According to r²SCAN, GaAlAs2 (P-4m2) with Be on 12.5% of the Ga sites (1.4×10²¹ cm⁻³) (ordered alloy, periodic array of neutral dopants, at the undoped r2SCAN lattice, no spin-orbit coupling) (remark: not checked against measurements) has a shift of the valence band edge on doping (aligned at the host's cores) of 0.096 eV, a spectral weight kept by the valence band edge of 99 %, a share of the valence band edge on Be of 1.2 %, a shift of the conduction band edge on doping (aligned at the host's cores) of 0.173 eV, a spectral weight kept by the conduction band edge of 96 % and a share of the conduction band edge on Be of 2.0 %.
At the TASK on r²SCAN geometries level, titanium-doped P6₃mc ZnO with 1.39% substitution on the zinc sublattice (5.9×10²⁰ dopant atoms/cm³) (periodically doped with neutral impurities, r2SCAN cell parameters from before doping, excluding SOC) (remark: not checked against measurements) shows a shift of the valence band edge on doping (aligned at the host's cores) of -0.013 eV, a spectral weight kept by the valence band edge of 92 %, a share of the valence band edge on Ti of 0.0 %, a shift of the conduction band edge on doping (aligned at the host's cores) of -0.049 eV, a spectral weight kept by the conduction band edge of 99 % and a share of the conduction band edge on Ti of 0.4 %.
At the HSE06 on r²SCAN geometries level, Zn2SnO4 (P4122) with 6.25% of the Zn sites occupied by In (1.5×10²¹ cm⁻³) (periodic supercell, dopant charge state q = 0, site next to 6 O, undoped r2SCAN cell parameters, site point group 2, SOC not included) (remark: not checked against measurements; another form is close in energy, and other methods may prefer it) shows a shift of the valence band edge on doping (aligned at the host's cores) of -0.068 eV, a spectral weight kept by the valence band edge of 96 %, a share of the valence band edge on In of 0.3 %, a shift of the conduction band edge on doping (aligned at the host's cores) of -0.273 eV, a spectral weight kept by the conduction band edge of 99 % and a share of the conduction band edge on In of 3.3 %.
According to HSE06 on r²SCAN geometries, GaAlAs2 (P-4m2) with C on 3.12% of the As sites (6.8×10²⁰ cm⁻³) (ordered alloy, periodic array of neutral dopants, at the undoped r2SCAN lattice, no spin-orbit coupling) (remark: not checked against measurements) has a shift of the valence band edge on doping (aligned at the host's cores) of 0.072 eV, a spectral weight kept by the valence band edge of 98 %, a share of the valence band edge on C of 1.7 %, a shift of the conduction band edge on doping (aligned at the host's cores) of 0.015 eV, a spectral weight kept by the conduction band edge of 98 % and a share of the conduction band edge on C of 1.1 %.
At the r²SCAN level, ZnSe (F-43m) with Al on 6.25% of the Zn sites (1.4×10²¹ cm⁻³) (periodic array of neutral dopants, at the undoped r2SCAN lattice, no spin-orbit coupling) (remark: not checked against measurements) shows a shift of the valence band edge on doping (aligned at the host's cores) of -0.126 eV, a spectral weight kept by the valence band edge of 95 %, a share of the valence band edge on Al of 0.2 %, a shift of the conduction band edge on doping (aligned at the host's cores) of -0.107 eV, a spectral weight kept by the conduction band edge of 100 % and a share of the conduction band edge on Al of 3.2 %.
According to r²SCAN, Zn2SnO4 (P4122) with 12.5% of the Zn sites occupied by Sb (3.1×10²¹ cm⁻³) (periodic supercell, dopant charge state q = 0, site next to 4 O, undoped r2SCAN cell parameters, site point group 2, SOC not included) (remark: not checked against measurements; its carriers are neither clearly free nor bound) has a shift of the valence band edge on doping (aligned at the host's cores) of -0.076 eV, a spectral weight kept by the valence band edge of 87 % and a share of the valence band edge on Sb of 0.6 %.
At the r²SCAN level, As-substituted β-Ga2O3 (C2/m, As on Ga sites, As/(As+Ga) = 4.17 at.%, 1.6×10²¹ cm⁻³) (charge-neutral periodic doping, site bonded to 6 oxygen atoms, cell fixed to the undoped r2SCAN lattice, dopant site symmetry m, no spin-orbit interaction) (remark: not checked against measurements; another form is close in energy, and other methods may prefer it) shows a shift of the valence band edge on doping (aligned at the host's cores) of -0.037 eV, a spectral weight kept by the valence band edge of 94 % and a share of the valence band edge on As of 0.0 %.
At the HSE06 on r²SCAN geometries level, Na-substituted ZnSe (F-43m, Zn-site dopant fraction 6.25%, dopant concentration 1.4×10²¹ cm⁻³) (periodically doped with neutral impurities, r2SCAN cell parameters from before doping, excluding SOC) (remark: not checked against measurements) shows a shift of the valence band edge on doping (aligned at the host's cores) of 0.120 eV, a spectral weight kept by the valence band edge of 93 %, a share of the valence band edge on Na of 0.2 %, a shift of the conduction band edge on doping (aligned at the host's cores) of 0.205 eV, a spectral weight kept by the conduction band edge of 94 % and a share of the conduction band edge on Na of 0.5 %.
According to LAK on r²SCAN geometries, Fd-3m diamond doped to a level of 1.4×10²¹/cm³ by replacing 0.781% of its C with Te (periodic impurity array (q = 0), undoped r2SCAN latt. params., site sym. 3m, w/o SOC) (remark: not checked against measurements; another form is close in energy, and other methods may prefer it) has a shift of the valence band edge on doping (aligned at the host's cores) of 0.062 eV, a spectral weight kept by the valence band edge of 93 % and a share of the valence band edge on Te of 3.8 %.
At the TASK on r²SCAN geometries level, InGaZnO4 in the R3m structure with 11.1% Ce occupancy of the Zn positions (dopant density 1.4×10²¹ cm⁻³) (non-SOC calculation, crystal with distinct Ga and Zn layers, ordered array of charge-neutral dopants, undoped lattice constants from r2SCAN) (remark: not checked against measurements) shows a shift of the valence band edge on doping (aligned at the host's cores) of -0.201 eV, a spectral weight kept by the valence band edge of 79 %, a share of the valence band edge on Ce of 0.4 %, a spin splitting of the valence band edge (minority minus majority) of 0.000 eV, a shift of the conduction band edge on doping (aligned at the host's cores) of -0.020 eV and a spectral weight kept by the conduction band edge of 94 %.
According to TASK on r²SCAN geometries, GaSb (F-43m) with Te replacing 3.12% of the Sb atoms (5.5×10²⁰ cm⁻³) (ordered doping with neutral centers, lattice parameters constrained to undoped r2SCAN+rVV10 values, excluding spin-orbit coupling) (remark: not checked against measurements) has a shift of the valence band edge on doping (aligned at the host's cores) of -0.072 eV, a spectral weight kept by the valence band edge of 99 %, a share of the valence band edge on Te of 1.7 %, a shift of the conduction band edge on doping (aligned at the host's cores) of -0.072 eV, a spectral weight kept by the conduction band edge of 99 % and a share of the conduction band edge on Te of 2.6 %.
According to HSE06 on r²SCAN geometries, GaAs (F-43m) with Y on 6.25% of the Ga sites (1.4×10²¹ cm⁻³) (periodic array of neutral dopants, at the undoped r2SCAN lattice, no spin-orbit coupling) (remark: not checked against measurements) has a shift of the valence band edge on doping (aligned at the host's cores) of -0.123 eV, a spectral weight kept by the valence band edge of 95 %, a share of the valence band edge on Y of 6.1 %, a shift of the conduction band edge on doping (aligned at the host's cores) of 0.101 eV, a spectral weight kept by the conduction band edge of 86 % and a share of the conduction band edge on Y of 0.4 %.
At the LAK on r²SCAN+rVV10 geometries level, As-doped γ-InSe (space group R3m), 2% As on the Se sublattice, 3.4×10²⁰ cm⁻³ (layered bulk, q = 0 dopants in a periodic supercell, site adjacent to 3 In on the −z side of its layer, cell fixed at the host r2SCAN+rVV10 lattice, dopant site 3m, spin-orbit coupling not included) (remark: not checked against measurements; another form is close in energy, and other methods may prefer it) shows a shift of the valence band edge on doping (aligned at the host's cores) of 0.104 eV, a spectral weight kept by the valence band edge of 90 %, a share of the valence band edge on As of 7.0 %, a shift of the conduction band edge on doping (aligned at the host's cores) of 0.038 eV, a spectral weight kept by the conduction band edge of 99 % and a share of the conduction band edge on As of 0.8 %.
At the TASK on r²SCAN geometries level, Ge (Fd-3m) with Ti on 0.781% of the Ge sites (3.4×10²⁰ cm⁻³) (periodic array of neutral dopants, at the undoped r2SCAN lattice, no spin-orbit coupling, conduction band edge taken at L) (remark: not checked against measurements) shows a shift of the valence band edge on doping (aligned at the host's cores) of -0.075 eV, a spectral weight kept by the valence band edge of 93 %, a share of the valence band edge on Ti of 4.1 %, a shift of the conduction band edge on doping (aligned at the host's cores) of 0.032 eV, a spectral weight kept by the conduction band edge of 94 % and a share of the conduction band edge on Ti of 0.2 %.
According to TASK on r²SCAN+rVV10 geometries, 2H-MoTe2 (P63/mmc) with Sb on 2.08% of the Te sites (5.4×10²⁰ cm⁻³) (bulk layered crystal, periodic array of neutral dopants, at the undoped r2SCAN+rVV10 lattice, no spin-orbit coupling) (remark: not checked against measurements) has a shift of the valence band edge on doping (aligned at the host's cores) of 0.078 eV, a spectral weight kept by the valence band edge of 90 %, a share of the valence band edge on Sb of 4.8 %, a shift of the conduction band edge on doping (aligned at the host's cores) of 0.021 eV, a spectral weight kept by the conduction band edge of 98 % and a share of the conduction band edge on Sb of 0.3 %.
At the r²SCAN level, BAs (F-43m) with Ge replacing 1.56% of the B atoms (5.7×10²⁰ cm⁻³) (periodically doped with neutral impurities, r2SCAN cell parameters from before doping, excluding SOC) (remark: not checked against measurements) shows a shift of the valence band edge on doping (aligned at the host's cores) of -0.019 eV, a spectral weight kept by the valence band edge of 99 %, a share of the valence band edge on Ge of 0.9 %, a shift of the conduction band edge on doping (aligned at the host's cores) of -0.065 eV, a spectral weight kept by the conduction band edge of 98 % and a share of the conduction band edge on Ge of 3.0 %.